Computed values

1. β-Si3N4(0001) with 6.0 NH2 and 6.0 NH per nm², N atom (in C8H21N3Ta; bonded to 2 C and Ta) of the adsorbed product of the step N-Ta(NtBu)(NEt2)2* + NH3 → N-Ta(NtBu)(NH2)(NEt2)* + HNEt2 (earlier: Ta(NtBu)(NEt2)3 binds at N-H and loses NEt2 as HNEt2), coverage 0.67 per nm²: r2SCAN ΔSCF on r2SCAN+rVV10 geometries (remark: its lab check passed, but had no case like this; the product may have lower forms) core-level N 1s binding energy (from the vacuum level of the adsorbate-free surface, calibrated to one measured line) 402.16 eV, core-level N 1s binding-energy shift (relative to the substrate's own line) 1.74 eV, initial-state part of the N 1s shift (relative to the substrate's own line) 1.58 eV, final-state (screening) part of the N 1s shift (relative to the substrate's own line) 0.16 eV
2. (101) surface of α-cristobalite SiO2 bearing 2.4 trimethylsiloxy and 2.4 OH groups per square nanometer, N atom (in a molecule with no bond to the surface; bonded to 2 H and N; accepting an H bond from O) of intact adsorbed N2H4, 0.61 nm⁻² coverage: HSE06 ΔSCF on r2SCAN+rVV10 geometries (remark: its lab check passed, but had no case like this; one of several forms of this termination) core-level N 1s binding energy (from the vacuum level of the adsorbate-free surface, calibrated to one measured line) 405.01 eV
3. fluorinated monoclinic HfO2(001) with 7.6 × 10¹⁴ bridging F atoms/cm², N atom (bonded to 2 C and Si, and to Hf of the surface) of intact adsorbed SiMe2(NMe2)2, 0.95 nm⁻² coverage: r2SCAN ΔSCF on r2SCAN+rVV10 geometries (remark: its lab check passed, but had no case like this; one of several forms of this termination; the surface is metastable, as it has a lower form) core-level N 1s binding energy (from the vacuum level of the adsorbate-free surface, calibrated to one measured line) 404.62 eV